{"formula": "cubic ordered Hf0.5Ti0.5Al2", "sg": "#216", "xc": "r²SCAN", "mass density [g/cc]": 5.610, "mean nearest-neighbour distance [angstrom]": 2.744, "lattice parameter along the a axis [angstrom]": 7.342, "average distance from the Ti site to its 16 nearest neighbors [angstrom]": 3.078}
{"formula": "rhombohedral Ta2CrMn3", "sg": "#166", "xc": "SevenNet-0 (machine-learned potential)", "Voigt–Reuss–Hill shear modulus [GPa]": 31.14, "VRH-averaged elastic modulus E [GPa]": 88.70, "C11 [GPa]": 243.3, "C12 [GPa]": 162.5, "C13 [GPa]": 174.8, "C33 [GPa]": 249.5}